Computed values

## Mo (Im-3m), cleavage fracture along a (100) sheet of H_i defects, Γ_H = 2.52 nm⁻² (1 per 4 primitive 2D cells), cell charge q = 0, cleaved between atomic planes spaced by 1.58 Å
r2SCAN+rVV10 on r2SCAN geometries results
remark: r2SCAN probably overstates the clean faces' magnetism
change in relaxed work of separation per H atom (bulk-to-surface segregation energy, negative if embrittling): -1.41 eV
change in relaxed work of separation ΔW_sep/W_sep,0 relative to the pure crystal: -7.6 %